Calculated properties

compound & system & functional & remark & result \\
\hline
Cu(100) slab with a single As-for-Cu substitution at 3.6 Å depth & - & BEEF-vdW on rescaled rev-vdW-DF2 geometries & the same calculation in rev-vdW-DF2 missed its lab check on pure metals & E_subst for As replacing Cu, with μ(As) = E(AsH3, gas) − (3/2)E(H2, gas) and μ(Cu) = E(solid Cu) per atom -0.48 eV; solute segregation energy (zero at the corresponding site 5.4 Å deep, negative where this site is more stable) 0.03 eV \\
one Hf atom filling a single Mo vacancy 1.1 Å beneath the Si-terminated (112) facet of tetragonal-phase MoSi2 & - & r2SCAN+rVV10 on rescaled rev-vdW-DF2 geometries & the same calculation in rev-vdW-DF2 missed its lab check on pure metals & substitution energy of Hf for Mo relative to bulk Hf and bulk Mo 0.50 eV; solute segregation energy (zero at the corresponding site 5.0 Å deep, negative where this site is more stable) -0.84 eV \\
one sulfur atom incorporated on the nickel sublattice of NiAl at 2.1 Å below the Al/Ni-terminated (110) face & - & BEEF-vdW on rescaled rev-vdW-DF2 geometries & the same calculation in rev-vdW-DF2 missed its lab check on pure metals & substitutional formation energy (S from H2S(g) − H2(g), Ni to ferromagnetic solid Ni) 2.11 eV; solute segregation energy (zero at the corresponding site 4.2 Å deep, negative where this site is more stable) -0.54 eV \\
Ga in place of one Ru atom 4.2 Å below the Ru/Si-terminated CsCl-type RuSi(110) surface & - & rev-vdW-DF2 & this method missed its lab check on pure metals & E_subst for Ga replacing Ru, with μ(Ga) = E(GaH3, gas) − (3/2)E(H2, gas) and μ(Ru) = E(solid Ru) per atom 1.68 eV \\
Sb in place of one Si atom in the top plane of the Si-terminated MnP-type RhSi(011) surface & lattice parameters b < a < c & RPBE on rescaled rev-vdW-DF2 geometries & the same calculation in rev-vdW-DF2 missed its lab check on pure metals & E_subst for Sb replacing Si, with μ(Sb) = E(SbH3, gas) − (3/2)E(H2, gas) and μ(Si) = E(solid Si) per atom -1.15 eV; solute segregation energy (zero at the corresponding site 4.2 Å deep, negative where this site is more stable) -1.54 eV \\
Cu at an Ru site in a-Ru70Ta30 & average over sites & RPBE on r2SCAN geometries & not checked against measurements; a learned potential made the glass & energy of substitution with Cu and Ru chemical potentials taken from the bulk elements 0.37 eV \\
Al-terminated Al3Ti(110) slab with W substituted at one Al site 5.4 Å below the surface & - & rev-vdW-DF2 & this method missed its lab check on pure metals & substitution energy of W for Al relative to bulk W and bulk Al 1.52 eV \\
Al_Si in C54-TiSi2(131) (Si/Ti termination, site depth 0.5 Å) & crystal axes a, b, c in order of increasing length & RPBE on rescaled rev-vdW-DF2 geometries & the same calculation in rev-vdW-DF2 missed its lab check on pure metals & substitution energy of Al for Si relative to bulk Al and bulk Si 0.08 eV; solute segregation energy (zero at the corresponding site 4.6 Å deep, negative where this site is more stable) -0.31 eV \\
one nitrogen atom incorporated on the silicon sublattice of NiSi at 4.9 Å below the Ni/Si-terminated (111) face & lattice parameters b < a < c & rev-vdW-DF2 & this method missed its lab check on pure metals & E_subst for N replacing Si, with μ(N) = E(NH3, gas) − (3/2)E(H2, gas) and μ(Si) = E(solid Si) per atom 3.84 eV \\
single In-for-Ni substitution 3.8 Å under the terminating Si plane of NiSi2(111) & - & r2SCAN+rVV10 on rescaled rev-vdW-DF2 geometries & the same calculation in rev-vdW-DF2 missed its lab check on pure metals; metastable, as a structure with a displaced host atom lies over 1 eV lower & E_sub (In from InH3(g) − 3/2 H2(g), Ni to FM bulk Ni) 3.53 eV \\
substitutional bromine impurity on a host site 4.0 Å below the stepped (321) face of molybdenum & - & BEEF-vdW on rescaled rev-vdW-DF2 geometries & the same calculation in rev-vdW-DF2 missed its lab check on pure metals & substitution energy of Br for Mo (Br referenced to gas-phase HBr minus ½ H2, Mo to solid Mo) 3.89 eV \\
Rh(111) slab with a single Ni-for-Rh substitution at 4.3 Å depth & - & RPBE on rescaled rev-vdW-DF2 geometries & the same calculation in rev-vdW-DF2 missed its lab check on pure metals & substitutional incorporation energy of Ni from its ferromagnetic elemental solid, with the displaced Rh placed in solid Rh 0.25 eV \\
Nb(110) slab with a single As-for-Nb substitution at 4.6 Å depth & - & RPBE on rescaled rev-vdW-DF2 geometries & the same calculation in rev-vdW-DF2 missed its lab check on pure metals & E_subst for As replacing Nb, with μ(As) = E(AsH3, gas) − (3/2)E(H2, gas) and μ(Nb) = E(solid Nb) per atom -1.31 eV \\
substitutional arsenic impurity on a host site 4.6 Å below the stepped (211) face of iridium & - & rev-vdW-DF2 & this method missed its lab check on pure metals & E_subst for As replacing Ir, with μ(As) = E(AsH3, gas) − (3/2)E(H2, gas) and μ(Ir) = E(solid Ir) per atom 0.76 eV \\
single Ge-for-Nb substitution 1.2 Å under the terminating Si plane of NbSi2(10-12) & optimized geometry has Ge off its nominal site & BEEF-vdW on rescaled rev-vdW-DF2 geometries & the same calculation in rev-vdW-DF2 missed its lab check on pure metals & substitution energy of Ge for Nb relative to bulk Ge and bulk Nb 2.16 eV; solute segregation energy (zero at the corresponding site 4.1 Å deep, negative where this site is more stable) -2.32 eV \\
one boron atom incorporated on the silicon sublattice of CoSi at 0.6 Å below the Co/Si-terminated (100) face & - & r2SCAN+rVV10 on rescaled rev-vdW-DF2 geometries & the same calculation in rev-vdW-DF2 missed its lab check on pure metals; the slab may have a lower magnetic state; the clean slab may be magnetic & E_subst for B replacing Si, with μ(B) = E(BH3, gas) − (3/2)E(H2, gas) and μ(Si) = E(solid Si) per atom 0.72 eV \\
F in place of one N atom 2.1 Å below the TiN(100) surface & - & rev-vdW-DF2 & this method missed its lab check on pure metals; magnetic, but relaxed without spin & substitution energy (F taken from gaseous HF minus ½ H2, N returned to gaseous NH3 minus 3/2 H2) 2.42 eV; solute segregation energy (zero at the corresponding site 4.3 Å deep, negative where this site is more stable) 0.68 eV \\
Cu in place of one Al atom 2.5 Å below the Al/Sc-terminated Al3Sc(111) surface & - & BEEF-vdW on rescaled rev-vdW-DF2 geometries & the same calculation in rev-vdW-DF2 missed its lab check on pure metals & substitution energy of Cu for Al relative to bulk Cu and bulk Al 0.45 eV; solute segregation energy (zero at the corresponding site 4.9 Å deep, negative where this site is more stable) 0.17 eV \\
Ru(10-11) slab with a single O-for-Ru substitution at 2.3 Å depth & optimized geometry has O off its nominal site & rev-vdW-DF2 & this method missed its lab check on pure metals; metastable, as the impurity lies over 1 eV lower away from the site & energy to replace one ruthenium atom with oxygen, using gaseous H2O minus H2 as the source and solid ruthenium as the sink 3.82 eV; solute segregation energy (zero at the corresponding site 4.4 Å deep, negative where this site is more stable) 0.03 eV \\
δ-Ni2Si(100) slab in which one Si atom 0.6 Å below the Ni-terminated surface is replaced by W & lattice parameters b < a < c & RPBE on rescaled rev-vdW-DF2 geometries & the same calculation in rev-vdW-DF2 missed its lab check on pure metals; the clean slab may be magnetic & substitution energy of W for Si relative to bulk W and bulk Si 2.58 eV \\
W in place of one Co atom in the top plane of the Co/Si-terminated CoSi2(110) surface & - & BEEF-vdW on rescaled rev-vdW-DF2 geometries & the same calculation in rev-vdW-DF2 missed its lab check on pure metals & energy to replace one cobalt atom with tungsten, using solid tungsten and ferromagnetic solid cobalt as reservoirs 1.87 eV \\
I_Ni in FM Ni(111) (site depth 2.0 Å) & - & rev-vdW-DF2 & this method missed its lab check on pure metals & formation energy of substitutional I on the Ni site, with μ_I from gas-phase HI − ½ H2 and μ_Ni from ferromagnetic bulk Ni 2.20 eV; solute segregation energy (zero at the corresponding site 4.0 Å deep, negative where this site is more stable) 0.03 eV \\
Si-terminated TaSi2(10-12) slab with Br substituted at one Si site 0.4 Å below the surface & optimized geometry has Br off its nominal site & rev-vdW-DF2 & this method missed its lab check on pure metals & substitution energy of Br for Si (Br referenced to gas-phase HBr minus ½ H2, Si to solid Si) -1.24 eV; solute segregation energy (zero at the corresponding site 4.2 Å deep, negative where this site is more stable) -4.46 eV \\
Zn in place of one Si atom 4.5 Å below the Si-terminated IrSi(011) surface & axes b < a < c & r2SCAN+rVV10 on rescaled rev-vdW-DF2 geometries & the same calculation in rev-vdW-DF2 missed its lab check on pure metals & substitution energy of Zn for Si relative to bulk Zn and bulk Si 1.76 eV \\
Si-terminated PtSi(011) slab with Sb substituted at one Si site 1.9 Å below the surface & lattice parameters b < a < c & RPBE on rescaled rev-vdW-DF2 geometries & the same calculation in rev-vdW-DF2 missed its lab check on pure metals; run without spin, though it may be magnetic; metastable, as the impurity lies lower away from the site & E_subst for Sb replacing Si, with μ(Sb) = E(SbH3, gas) − (3/2)E(H2, gas) and μ(Si) = E(solid Si) per atom 0.35 eV; solute segregation energy (zero at the corresponding site 5.1 Å deep, negative where this site is more stable) -0.18 eV \\
Pd(111) slab with a single Mo-for-Pd substitution at 4.5 Å depth & - & r2SCAN+rVV10 on rescaled rev-vdW-DF2 geometries & the same calculation in rev-vdW-DF2 missed its lab check on pure metals & substitution energy of Mo for Pd relative to bulk Mo and bulk Pd -1.23 eV \\
I substituting for one Si atom at a depth of 4.4 Å in Si-terminated tetragonal WSi2(112) & - & r2SCAN+rVV10 on rescaled rev-vdW-DF2 geometries & the same calculation in rev-vdW-DF2 missed its lab check on pure metals & substitution energy of I for Si (I referenced to gas-phase HI minus ½ H2, Si to solid Si) 4.57 eV \\
Al/Ir-terminated IrAl(110) with one Al atom 2.2 Å below the surface replaced by Sb & - & rev-vdW-DF2 & this method missed its lab check on pure metals & E_subst for Sb replacing Al, with μ(Sb) = E(SbH3, gas) − (3/2)E(H2, gas) and μ(Al) = E(solid Al) per atom 1.56 eV; solute segregation energy (zero at the corresponding site 4.4 Å deep, negative where this site is more stable) -0.76 eV \\
one molybdenum atom incorporated on the rhodium sublattice of RhAl at 2.3 Å below the Al/Rh-terminated (110) face & - & r2SCAN+rVV10 on rescaled rev-vdW-DF2 geometries & the same calculation in rev-vdW-DF2 missed its lab check on pure metals & substitution energy of Mo for Rh relative to bulk Mo and bulk Rh 3.15 eV; solute segregation energy (zero at the corresponding site 4.3 Å deep, negative where this site is more stable) 0.28 eV \\
Al/Ru-terminated RuAl(110) with one Al atom 4.2 Å below the surface replaced by Pt & - & BEEF-vdW on rescaled rev-vdW-DF2 geometries & the same calculation in rev-vdW-DF2 missed its lab check on pure metals & substitution energy of Pt for Al relative to bulk Pt and bulk Al 1.81 eV \\